Calculated properties

Tl2ScInO6 in R3 was studied in DFT (r2SCAN), where its formation energy equals -1.78 eV per atom.

Within r2SCAN+rVV10, Tl$_3$OCl in P6$_3$/mmc is found to have a gap slope with pressure of -64.1 meV/GPa, a calculated gap slope with log volume of 1.97 eV, a calculated least direct gap slope with log volume of 1.97 eV and a hydrostatic bulk modulus of 30.8 GPa.

Within r2SCAN+U, Na$_4$NpO$_2$(CO$_3$)$_3$ in Cc is found to have a magnetisation of 0.049 T.

TaRu$_2$Te$_6$ in C2/m was studied in r2SCAN+rVV10, where its mean Bader basin volume (Ru) equals 16.6 Å³, its mean Bader basin volume (Ta) equals 15.2 Å³ and its mean Bader basin volume (Te) equals 30.9 Å³.

Within DFT (r2SCAN), Sc$_2$FeCo$_5$B$_2$ in P4/mbm is found to have a mean Bader basin volume (Sc) of 9.4 Å³, a mean Bader basin volume (Fe) of 12.1 Å³, a mean Bader basin volume (Co) of 12.5 Å³ and a mean Bader basin volume (B) of 8.5 Å³.

K2Ge(IO3)6 in R-3 was studied in DFT (r2SCAN), where its hole mass (in the ab plane) equals 8.4 m_e.

Within DFT (r2SCAN), NiAlSi in R-3m is found to have a reflectance (450 nm) of 48 %, a reflectance (550 nm) of 36 %, a reflectance (633 nm) of 37 % and a reflectance (650 nm) of 41 %.

MgMnO$_2$ in R$\bar{3}$m was studied in r2SCAN+U, where its calculated band gap equals 2.75 eV.

La$_2$ZrPt$_3$Ge$_4$ in P$\bar{4}$m2 was studied in DFT (r2SCAN), where its unscreened plasma energy of free electrons equals 3.08 eV, its least unscreened plasma energy over polarisations equals 1.09 eV, its lowest plasmon equals 15.42 eV, its sunlight absorbed by an opaque piece equals 47 %, its daylight through a 10 nm film equals 26 % and its width of hyperbolic range equals 0.00 eV.

Within DFT (r2SCAN), Ag$_6$InO$_8$Cl in Fm$\bar{3}$m is found to have an electrons per atom (filled shells, Cl 3p) of 5.7, a band centre from the Fermi level (filled shells, Cl 3p) of -1.85 eV, an electrons per atom (filled shells, O 2p) of 4.9 and a band centre from the Fermi level (filled shells, O 2p) of -4.21 eV.

CsFePO$_4$·6H$_2$O in P1 was studied in r2SCAN+U, where its distance to the next valence band of its spin equals 1.92 eV and its distance to the valence top of the other spin equals 1.46 eV.

Within DFT (r2SCAN), Pd$_4$Cu$_3$Zn$_2$ in P$\bar{3}$m1 is found to have an interband ε2 (3 eV) of 8.7 and an interband ε2 (5 eV) of 5.0.